1. Sr-substituted polar orthorhombic Hf₀.₅Zr₀.₅O₂ with Sr on 6.25% of cation sites and 3.12% of the O sites vacant to compensate it, (111) film biaxially strained by -2%, one Hf₁₅Zr₁₅Sr₂O₆₂ SQS, P reversal in 32 f.u., lowest path found, path unconstrained: r²SCAN (remark: not checked against measurements; the path passes a structure below both polar states) barrier height for polarization switching 23.3 meV per formula unit
2. Pca2₁ Hf₀.₅Zr₀.₅O₂ with Al on 6.25% and W on 3.12% of the cation sites, 0 GPa, one Zr₁₅Hf₁₄Al₂WO₆₄ quasirandom supercell, spatially uniform +P to −P switching, tetragonal pathway: HSE06 on r2SCAN+rVV10 geometries (remark: not checked against measurements; the tetragonal structure is distorted) barrier height for polarization switching 26.3 meV per formula unit
3. wurtzite GaN doped with 33.3% Gd on the cation sites, (0001) film, -3% biaxial strain, Ga₃₂Gd₁₆N₄₈ SQS cell, homogeneous polarization switching via the h-BN-like structure: HSE06 on r2SCAN+rVV10 geometries (remark: not checked against measurements) barrier height for polarization switching 418.6 meV per formula unit
4. Pca2₁ ZrO₂ with Zn on 3.12% and Mo on 3.12% of the cation sites, 0 GPa, one Zr₃₀ZnMoO₆₄ quasirandom supercell, spatially uniform +P to −P switching, tetragonal pathway: r²SCAN (remark: not checked against measurements) barrier height for polarization switching 22.2 meV per formula unit, E_reversed − E_initial (dopants fixed in place) -1.7 meV per formula unit, spontaneous polarization Ps (half the switched charge along c) 49.3 μC/cm²
5. Pca2₁ Hf₀.₅Zr₀.₅O₂ with Ba on 3.12% and W on 3.12% of the cation sites, 0 GPa, one Hf₁₅Zr₁₅BaWO₆₄ quasirandom supercell, spatially uniform +P to −P switching, tetragonal pathway: HSE06 on r2SCAN+rVV10 geometries (remark: not checked against measurements; the tetragonal structure is no minimum here, so the path may pass by others) barrier height for polarization switching 39.0 meV per formula unit
6. Ti-doped polar orthorhombic Hf₀.₅Zr₀.₅O₂ (Pca2₁) with Ti on 12.5% of cation sites, uniform cation-plane-crossing switching path through Pbcm (oxygen crosses), (111) film, ε_biax = -2%, one quasirandom Hf₁₄Zr₁₄Ti₄O₆₄ cell: DFT-LDA (remark: not checked against measurements) barrier height for polarization switching 100.7 meV per formula unit, E_reversed − E_initial (dopants fixed in place) -1.8 meV per formula unit, spontaneous polarization Ps (half the switched charge along c) 64.9 μC/cm²
7. wurtzite AlN doped with 8.33% Fe on the cation sites, zero stress, single Al₄₄Fe₄N₄₈ SQS, homogeneous polarization switching via the nonpolar h-BN-like phase: HSE06 on r2SCAN+rVV10 geometries (remark: not checked against measurements; an electronic state is unsure) barrier height for polarization switching 213.5 meV per formula unit
8. wurtzite Al₀.₇₅Sc₀.₂₅N:Zr with 6.25% cation-site substitution and 2.08% of cation sites vacant for charge compensation, (0001) film, +1% biaxial strain, Al₃₂Sc₁₂Zr₃N₄₈ SQS cell, homogeneous polarization switching via the h-BN-like structure: GGA-PBEsol (remark: not checked against measurements) barrier height for polarization switching 111.1 meV per formula unit, E_reversed − E_initial (dopants fixed in place) 8.2 meV per formula unit, spontaneous polarization Ps (half the switched charge along c) 91.2 μC/cm²